amorphous SiO2 with 4.1 OH/nm², HfCl4 adsorbed on a full inhibitor layer of trimethoxy(phenyl)silane (bound by SiPh(OMe)3 + H* → SiC8H11O2* + CH4O; 2.1 per nm²), 1.45 nm² cell, gas at 10 Pa by transition-state theory on ωB97M-V//r2SCAN+rVV10 (remark: not checked against measurements; one patch of a glass that a learned potential made; the slab has a lower form; with estimated vibrations) -> log₁₀ of the equilibrium fractional surface coverage of the undissociated molecule at 250 °C, reactions excluded 0.0